At the optB86b-vdW on r2SCAN geometries level, In diffusing by the vacancy mechanism in ZrB2 in P6/mmm (substitutional on the Zr site, paired with a Zr vacancy, chemical potentials limited by the elemental phases or spontaneous vacancy formation, competing compounds neglected) (remark: the same calculation in r2SCAN missed its lab check; may not be converged with the cell's size; diffusion in real samples may be far faster) shows a diffusion activation energy at the equilibrium vacancy concentration under Zr-rich conditions of 10.42 eV and a diffusion activation energy at the equilibrium vacancy concentration under B-rich conditions of 7.26 eV.
At the r²SCAN level, Os migration by the vacancy mechanism in AuAl2 in Fm-3m (on Al's site, paired with a vacancy of Al, rich limits set by the pure elements or spontaneous vacancies, ignoring other compounds) (remark: this method missed its lab check; diffusion in real samples may be far faster) shows a diffusion activation energy at the equilibrium vacancy concentration under Au-rich conditions of 2.16 eV and a diffusion activation energy at the equilibrium vacancy concentration under Al-rich conditions of 2.89 eV.
According to RPBE on r2SCAN geometries, Ti diffusing by the vacancy mechanism in Ru2Al3 in I4/mmm (substitutional on the Ru site, paired with a Ru vacancy, chemical potentials limited by the elemental phases or spontaneous vacancy formation, competing compounds neglected) (remark: the same calculation in r2SCAN missed its lab check; a structure wasn't relaxed in its final electronic state; an upper bound; diffusion in real samples may be far faster) has a diffusion activation energy at the equilibrium vacancy concentration under Ru-rich conditions of 5.17 eV and a diffusion activation energy at the equilibrium vacancy concentration under Al-rich conditions of 3.49 eV.
According to r²SCAN, La diffusing by the vacancy mechanism in TiB2 in P6/mmm (substitutional on the Ti site, paired with a Ti vacancy, chemical potentials limited by the elemental phases or spontaneous vacancy formation, competing compounds neglected) (remark: this method missed its lab check; may not be converged with the cell's size; diffusion in real samples may be far faster) has a diffusion activation energy at the equilibrium vacancy concentration under Ti-rich conditions of 10.62 eV and a diffusion activation energy at the equilibrium vacancy concentration under B-rich conditions of 7.26 eV.
At the RPBE on r2SCAN geometries level, Au diffusing by the vacancy mechanism in OsAl in Pm-3m (substitutional on the Os site, paired with an Os vacancy, chemical potentials limited by the elemental phases or spontaneous vacancy formation, competing compounds neglected) (remark: the same calculation in r2SCAN missed its lab check; an upper bound; diffusion in real samples may be far faster) shows a diffusion activation energy at the equilibrium vacancy concentration under Os-rich conditions of 3.96 eV and a diffusion activation energy at the equilibrium vacancy concentration under Al-rich conditions of 3.23 eV.
At the RPBE on r2SCAN geometries level, Au migration by the vacancy mechanism in W in Pm-3n (on W's site, paired with a vacancy of W) (remark: the same calculation in r2SCAN missed its lab check on differences between solutes) shows a Q with thermal equilibrium vacancies of 6.20 eV and an extrinsic diffusion activation energy (fixed vacancy concentration) of 2.74 eV.
According to RPBE on r2SCAN geometries, Pt migration by the vacancy mechanism in NiSi in Pnma (starting from Pt on Si's site and a vacancy of Si, whose lowest pair has Pt moved to Ni's site, axes b < a < c, rich limits set by the pure elements or spontaneous vacancies, ignoring other compounds) (remark: the same calculation in r2SCAN missed its lab check; may not be converged with the cell's size; diffusion in real samples may be far faster) has a diffusion activation energy at the equilibrium vacancy concentration under Ni-rich conditions of 1.61 eV and a diffusion activation energy at the equilibrium vacancy concentration under Si-rich conditions of 2.54 eV.
At the r²SCAN level, Os diffusing by the vacancy mechanism in NiAl in Pm-3m (substitutional on the Ni site, paired with a Ni vacancy, chemical potentials limited by the elemental phases or spontaneous vacancy formation, competing compounds neglected) (remark: this method missed its lab check; diffusion in real samples may be far faster) shows a diffusion activation energy at the equilibrium vacancy concentration under Ni-rich conditions of 4.98 eV and a diffusion activation energy at the equilibrium vacancy concentration under Al-rich conditions of 3.92 eV.
At the RPBE on r2SCAN geometries level, Ir migration by the vacancy mechanism in V2N in P-31m (on V's site, paired with a vacancy of V, rich limits set by the pure elements or spontaneous vacancies, ignoring other compounds) (remark: the same calculation in r2SCAN missed its lab check; diffusion in real samples may be far faster) shows a diffusion activation energy at the equilibrium vacancy concentration under V-rich conditions of 4.55 eV and a diffusion activation energy at the equilibrium vacancy concentration under N-rich conditions of 3.27 eV.
According to r²SCAN, Os diffusing by the vacancy mechanism in TiSi in Pnma (replacing titanium, paired with a titanium vacancy, axes b < c < a, rich limits from the pure elements or spontaneous vacancy formation, competing compounds not considered) (remark: this method missed its lab check; diffusion in real samples may be far faster) has a diffusion activation energy at the equilibrium vacancy concentration under Ti-rich conditions of 6.18 eV and a diffusion activation energy at the equilibrium vacancy concentration under Si-rich conditions of 4.57 eV.
At the r²SCAN level, Zn diffusing by the vacancy mechanism in HfC in Fm-3m (substitutional on the C site, paired with a C vacancy, chemical potentials limited by the elemental phases or spontaneous vacancy formation, competing compounds neglected) (remark: this method missed its lab check; diffusion in real samples may be far faster) shows a diffusion activation energy at the equilibrium vacancy concentration under Hf-rich conditions of 3.67 eV and a diffusion activation energy at the equilibrium vacancy concentration under C-rich conditions of 5.11 eV.
At the r²SCAN level, Rh diffusing by the vacancy mechanism in Ni2Al3 in P-3m1 (substitutional on the Ni site, paired with a Ni vacancy, chemical potentials limited by the elemental phases or spontaneous vacancy formation, competing compounds neglected) (remark: this method missed its lab check; diffusion in real samples may be far faster) shows a diffusion activation energy at the equilibrium vacancy concentration under Ni-rich conditions of 4.79 eV and a diffusion activation energy at the equilibrium vacancy concentration under Al-rich conditions of 3.19 eV.
At the optB86b-vdW on r2SCAN geometries level, Pt diffusing by the vacancy mechanism in NbSi2 in P6_222 (substitutional on the Nb site, paired with a Nb vacancy, chemical potentials limited by the elemental phases or spontaneous vacancy formation, competing compounds neglected) (remark: the same calculation in r2SCAN missed its lab check; an upper bound; diffusion in real samples may be far faster) shows a diffusion activation energy at the equilibrium vacancy concentration under Nb-rich conditions of 8.02 eV and a diffusion activation energy at the equilibrium vacancy concentration under Si-rich conditions of 6.42 eV.
At the r²SCAN level, Hf migration by the vacancy mechanism in MoSi2 in I4/mmm (on Mo's site, paired with a vacancy of Mo, rich limits set by the pure elements or spontaneous vacancies, ignoring other compounds) (remark: this method missed its lab check; may not be converged with the cell's size; an upper bound; diffusion in real samples may be far faster) shows a diffusion activation energy at the equilibrium vacancy concentration under Mo-rich conditions of 10.07 eV and a diffusion activation energy at the equilibrium vacancy concentration under Si-rich conditions of 8.66 eV.
At the r²SCAN level, Be diffusing by the vacancy mechanism in RhSi in Pnma (at a Si lattice site with a paired Si vacancy, cell axes ordered b < a < c, rich limits bounded by the pure elements or by spontaneously forming vacancies, no competing compounds included) (remark: this method missed its lab check; diffusion in real samples may be far faster) shows a diffusion activation energy at the equilibrium vacancy concentration under Rh-rich conditions of 2.08 eV and a diffusion activation energy at the equilibrium vacancy concentration under Si-rich conditions of 3.77 eV.
According to r²SCAN, In migration by the vacancy mechanism in Nb2N in P-31m (on Nb's site, paired with a vacancy of Nb, rich limits set by the pure elements or spontaneous vacancies, ignoring other compounds) (remark: this method missed its lab check; diffusion in real samples may be far faster) has a diffusion activation energy at the equilibrium vacancy concentration under Nb-rich conditions of 5.91 eV and a diffusion activation energy at the equilibrium vacancy concentration under N-rich conditions of 4.33 eV.